PdNiSi2 (Pmn21), (010) surface, 16.1 Å film / PET-OMat-S (machine-learned potential) / surface energy per unit area 1.4 J/m^2
Y3Au2 (P4/mbm), (100) surface, 12.1 Å film / PW91 (remark: doubtful: it includes the strain energy of another functional's geometry) / surface energy per unit area 1.1 J/m^2
Fe (Fm3̄m, no. 225), (0 0 1)-oriented surface, t_film = 5.1 Å / DFT (PBEsol) (remark: doubtful) / surface energy per unit area 3.9 J/m^2 [experiment: Fe (phase not stated): mean surface energy = 2.08 J/m² (at melting point)]
L12 FePd₃, (1 1 1)-oriented surface, t_film = 4.4 Å / LDA (VWN) (remark: doubtful: it includes the strain energy of another functional's geometry) / surface energy per unit area 1.9 J/m^2